compound; system; theory; remark; shortest bond length Si-Ni [Å]; longest bond length Si-Ni [Å]; bond length Si-Si [Å]; bond length Si-Mo (to the adsorbate) [Å]
clean (010)-oriented NiSi surface (Pnma convention, b shorter than a and c); "surface Si atom (bonded to 4 Ni and Si, and to Mo of the adsorbate; level with the adsorbate-free surface's top heavy atom) beside intact adsorbed MoCl5, surface coverage 0.89 nm⁻²"; r2SCAN+rVV10; "the thin slab distorts; the surface is metastable, as it has a lower form; partly dissociated, with a bond stretched by over 18%; at best metastable, as a reacted form is lower"; 2.25; 2.47; 2.52; 2.54